Calculations on the etch step (*N)3SiF + HF(g) + HF(g) → (*N)2SiF2 + *NH + HF(g) (HF breaking the Si-N back bond, with a second HF as the proton's relay) on β-Si3N4(10-10) (NH2: 4.5 nm⁻², NH: 4.5 nm⁻²) (1.32 nm² supercell) with r2SCAN+rVV10 yield an outward dipole difference per cell, μ_final − μ_initial, between the surfaces after and before the step, with any gaseous product desorbed of -0.02 e Å.

Calculations on manganese replacing silicon in 4H-carborundum (1×10²⁰ defects per cm³ on Si k sites of the 4H polytype, -1 charge state, 4 unpaired electrons each, excluding scattering by free carriers) with PBEsol (partly with r2SCAN force constants) + T-matrix and Boltzmann transport (remark: the same calculation in r2SCAN missed its lab check on dopants that give free carriers; the defect's scattering is probably a little low; leaves out scattering by the defect's spin or reorientation; rough, as its electronic state depends on the k-points; rough, as an atom is too loosely held to be harmonic; sensitive to a small gap between the defect's levels) yield a mode-averaged phonon-defect scattering rate at ν = 2 THz of 38 ns⁻¹, a mode-averaged phonon-defect scattering rate at ν = 3 THz of 33 ns⁻¹, a mode-averaged phonon-defect scattering rate at ν = 4 THz of 46 ns⁻¹, a mode-averaged phonon-defect scattering rate at ν = 6 THz of 200 ns⁻¹, a mode-averaged phonon-defect scattering rate at ν = 8 THz of 170 ns⁻¹ and a mode-averaged phonon-defect scattering rate at ν = 12 THz of 130 ns⁻¹.

With DD-r2SCAN, we obtain for a single vacancy paired with hydrogen in an interstitial position in carbon (space group Fd-3m) (spin-polarized, total moment 1 μB at charge state 0 and 2 μB at charge state -1) (remark: may be a broken-symmetry spin state; such values missed their lab check) a vertical luminescence energy for conduction-band electron capture, initial defect charge 0 of 2.88 eV, a vertical photoionization energy for electron emission from charge state -1 of 3.12 eV, a vertical emission energy for recombination of a valence band hole with the defect in charge state -1 of 2.47 eV and an optical ionization energy (vertical) for hole detrapping from charge 0 of 2.71 eV.

With r²SCAN, we obtain for an O atom (bonded to 2 In, 1 Ga and 1 Zn; 3.05 Å from the defect) at interstitial H (charge -1; as H on metal; nearest metals In at 1.8 Å, Ga at 1.9 Å, In at 2.5 Å, Zn at 2.6 Å and In at 3.2 Å) in In-Ga-Zn oxide (amorphous, 2:3:1 metal atomic ratio) (remark: such values missed their lab check; a learned potential made the glass; usually not the lowest form at this charge) an electric quadrupole coupling constant C_Q of the O-17 nucleus of 5.63 MHz and an asymmetry parameter of the nuclear quadrupole interaction of 0.33.

Calculations on Mn on Al's site in α-Al2O3 (space group R-3c) (net spin 4 μB at charge 0 and 5 μB at charge -1) with DD-r2SCAN (remark: such values missed their lab check) yield a spectral width of the emission at T = 0 K (e⁻ capture, initial q = 0) of 0.82 eV and a luminescence band width at 0 K for capture of a hole by the defect with charge -1 of 0.76 eV.

With G0W0@ωB97X-D3(BJ)//ωB97X-D3(BJ), we obtain for gaseous Ru(Me-amd) (name: (N,N'-dimethylacetamidinato)ruthenium) (remark: not checked against measurements; a ground state's spin is unsure) a vertical ionization energy from occupied level 25 (counted from the HOMO, degenerate levels as one) of 23.3 eV, a vertical ionization energy from occupied level 26 (counted from the HOMO, degenerate levels as one) of 25.9 eV and a vertical ionization energy from occupied level 27 (counted from the HOMO, degenerate levels as one) of 28.4 eV.

With GGA-PBEsol, we obtain for cuprous iodide (space group F-43m) (under (111)[11-2] shear, all other stress components relaxed) a shear component of the Cauchy stress at an imposed shear strain of 42% of 2.36 GPa, a shear component of the Cauchy stress at an imposed shear strain of 45.5% of 2.41 GPa, a shear component of the Cauchy stress at an imposed shear strain of 49% of 2.47 GPa, a shear component of the Cauchy stress at an imposed shear strain of 52.5% of 2.49 GPa, a shear component of the Cauchy stress at an imposed shear strain of 53.4% of 2.48 GPa and a shear component of the Cauchy stress at an imposed shear strain of 54.2% of 2.38 GPa.

Calculations on a free-standing (0001) film of 6 cation layers cut from hexagonal (P-3m1) La2O3 (Miller indices for a 3.9 × 3.9 × 6.1 Å cell, 2×2 supercell, unpassivated, 1 Lu_La per 53 Å² cell, dopants in the central layers) with r2SCAN+rVV10 (remark: not checked against measurements) yield a solution energy (taking up bixbyite Lu2O3 and giving off hexagonal La2O3) of 0.713 eV per Lu and a vacuum-level step change abs(ΔE_vac(doped) − ΔE_vac(undoped)) of 0.23 eV.

Calculations on the recoil ejection of Cu from the surface of surface obtained by adding 9.1 F atoms per nm² to bare Cu(111) (Cu given momentum along the outward surface normal, 9 Cu-Cu and 2 Cu-F bonds to the rest of the surface, Δz = 1.33 Å below the highest atom, 0.66 nm² cell, 0 K) with RPBE on r2SCAN geometries (remark: the same calculation in r2SCAN missed its lab check on differences between elements' cohesive energies) yield a neutral Cu removal energy at frozen geometry of 3.21 eV.

With r²SCAN, we obtain for an O atom (bonded to 2 In and 1 Ga; 3.21 Å from the defect) at an O vacancy (charge 0; the missing O was bonded to 2 In, 1 Ga and 1 Zn; nearest metals In at 1.7 Å, In at 1.9 Å, Zn at 2.6 Å, Ga at 3.2 Å and Ga at 3.3 Å) in amorphous In-Ga-Zn oxide (In:Ga:Zn = 5:1:3) (remark: not checked against measurements; a learned potential made the glass; with the core hole its sign may differ) a ΔE_B(O 1s, initial state) with respect to the pristine-film O average of -0.39 eV and an initial-state ΔBE(O 1s) vs. the same atom without the defect of -0.28 eV.

Calculations on K on Al's site in AuAl2 (space group Fm-3m) (rich limits set by the pure elements or spontaneous vacancies, ignoring other compounds) with RPBE on r2SCAN geometries (remark: not checked against measurements; may not be converged with the cell's size) yield a dissolution energy of K from bulk K (Au-rich) of 2.58 eV and a dissolution energy of K from bulk K (Al-rich) of 3.20 eV.

With r2SCAN+rVV10, we obtain for the etch step (*O)SiF3 + CH3F(g) → *OCH3 + SiF4(g) (CH3F breaking the last Si-O back bond; once the site has reacted with 1 HF) on (0001)-oriented α-quartz (SiO2) with surface fluorine at an areal density of 9.7 atoms/nm² (1.44 nm² supercell) (remark: other bonds change too) an outward dipole difference per cell, μ_final − μ_initial, between the surfaces after and before the step, with any gaseous product desorbed of 0.21 e Å.

Calculations on Ir on Cd's site in zinc-blende CdS (space group F-43m) (in the growth that favours it most, with chemical potentials relative to the elements of 0 eV for Ir and -0.73 eV for Cd) with r2SCAN with HSE06 band edges (remark: an unsure finite-size correction; not checked against measurements) yield a formation energy (charge +3, Fermi level at VBM) of 0.81 eV.

With TASK, we obtain for Au_Si near the Si4O5N2/Si(001) interface (3.4 Å from interface 1 on the Si side) (remark: one site in one model; one charge is only metastable) a +1/0 trap level above the silicon valence band edge of -0.10 eV and a -1/-2 trap level above the silicon valence band edge of 1.15 eV.

Calculations on an O atom (of a hydroxyl; neighbours Zn at 1.99 Å (which has 4 O), Zn at 2.13 Å (4 O), Zn at 2.16 Å (5 O); H at 0.987 Å; 0.99 Å from the defect) at interstitial H (charge +1; as a hydroxyl; nearest metals Zn at 2.3 Å, Zn at 2.5 Å, Zn at 2.5 Å, Zn at 2.6 Å and Ga at 2.8 Å) in In-Ga-Zn oxide (amorphous, 2:1:3 metal atomic ratio) with r2SCAN ΔSCF (remark: a learned potential made the glass; without the cell's charged background, about 0.2 eV higher per unit of positive charge) yield an O 1s binding energy relative to the average for oxygen in the defect-free film of 1.44 eV.

Calculations on an O vacancy near the interface of Al2O3 on Ga-terminated GaAs(001) (5.9 Å into the amorphous Al2O3 from interface 2, the lower cation-terminated (001) face of GaAs against Al2O3, at a site bonded to 3 Al) with r²SCAN (remark: one site in one model; one charge is only metastable; the glass itself may hold the carrier; includes a wider rearrangement of the stack; a lower structure may be missing; the same calculation in HSE06 missed its lab check) yield a defect transition level (+2/0) above E_V of GaAs of 1.35 eV.

Calculations on the second TS in the cleavage of the Hf-N linkage of the HfF3-NHHf(OH)3 cluster by H3PO4 in water, modelling the surface oxide on an Hf nitride (3 further explicit waters, etchant at 1 mol/L, a path on which the metal first binds the new group; at this point: Hf-N breaks) with B3LYP-D4/C-PCM yield a length of the Hf–N bond to the leaving group of 3.276 Å and a magnitude of the imaginary wavenumber of 100 cm-1.

Calculations on a germanium substitutional paired with a tellurium substitutional in elemental silicon (charge +1, spin 1/2, about C3v symmetry, nucleus: Si with 4 Si at 2.35 to 2.36 Å, 10.06 Å from the atom with the most spin, mean of 3 alike) with r2SCAN on HSE06 geometries (remark: probably depends on the cell's size; sensitive to the k-mesh) yield a net spin within the atom's Voronoi cell of 0.005 electrons.

Calculations on gaseous Ru(C4H6)(CO)2 (name: (butadiene)dicarbonylruthenium) with G0W0@ωB97X-D3(BJ)//ωB97X-D3(BJ) (remark: not checked against measurements) yield a vertical ionization energy from occupied level 7 (counted from the HOMO, degenerate levels as one) of 13.2 eV, a vertical ionization energy from occupied level 8 (counted from the HOMO, degenerate levels as one) of 13.5 eV, a vertical ionization energy from occupied level 9 (counted from the HOMO, degenerate levels as one) of 14.0 eV, a vertical ionization energy from occupied level 10 (counted from the HOMO, degenerate levels as one) of 15.0 eV, a vertical ionization energy from occupied level 11 (counted from the HOMO, degenerate levels as one) of 15.2 eV and a vertical ionization energy from occupied level 12 (counted from the HOMO, degenerate levels as one) of 15.5 eV.

With LAK on r2SCAN geometries, we obtain for an In atom (bonded to 5 O; 3.37 Å from the defect) at interstitial H (charge +1; as a hydroxyl; nearest metals In at 2.6 Å, In at 2.6 Å, In at 2.6 Å, In at 2.8 Å and In at 3.2 Å) in a-In-Ga-O (cation ratio In:Ga = 3:1) (remark: such values missed their lab check, which had only other elements; a learned potential made the glass; includes a lasting rearrangement of the glass) a ¹¹⁵In nuclear quadrupole coupling constant (C_Q) of 194 MHz.

Calculations on an O atom (bonded to 1 In and 2 Ga; 3.14 Å from the defect) at an O vacancy holding one H (charge -1; as H on metal; the missing O was bonded to 2 Ga and 1 Zn; nearest metals Ga at 1.5 Å, Ga at 1.5 Å, Zn at 2.0 Å, Zn at 3.8 Å and In at 3.8 Å) in amorphous InGaZnO4 with r²SCAN (remark: not checked against measurements; a learned potential made the glass; metals trap two of the electrons, and in HSE06 such forms are almost never as stable as charge +1; without the cell's charged background, about 0.2 eV higher per unit of positive charge; with the core hole its sign may differ) yield a ΔE_B(O 1s, initial state) with respect to the pristine-film O average of 0.40 eV and an initial-state ΔBE(O 1s) vs. the same atom without the defect of 0.04 eV.

Calculations on an O atom (bonded to 2 In and 2 Zn; 3.20 Å from the defect) at interstitial H (charge +1; as a hydroxyl; nearest metals Zn at 2.5 Å, Zn at 2.5 Å, In at 2.7 Å, In at 2.7 Å and In at 2.8 Å) in a-In-Zn-O (cation ratio In:Zn = 5:1) with r²SCAN (remark: such values missed their lab check; a learned potential made the glass) yield an electric quadrupole coupling constant C_Q of the O-17 nucleus of 4.18 MHz and an asymmetry parameter of the nuclear quadrupole interaction of 0.64.

Calculations on W incorporated on an interfacial Al lattice site in a commensurate Al3Sc(111)/Ti(0001) heterostructure (Al-site substitution 1.2 Å from the interfacial plane, one impurity atom per 0.87 nm², supercell of 1:4 surface unit cells, 0° in-plane rotation, -1.6% and -1.6% strain applied to Ti) with r²SCAN (remark: not checked against measurements; an idealized interface, with no sites tried inside the Ti) yield a solute binding energy relative to a substitutional site in bulk Al3Sc, negative if bound of -0.09 eV.

Calculations on Al(CH3)2Cl* → Al(CH3)2* + Cl* on Al-terminated Al3Ti(110) with 17.1 Al/nm² preadsorbed (1.4 nm² surface supercell) with RPBE//rev-vdW-DF2 (remark: the clean surface's value is doubtful) yield a transition-state destabilization relative to the clean surface, both energies referenced to the gas (positive = less stable) of 0.35 eV.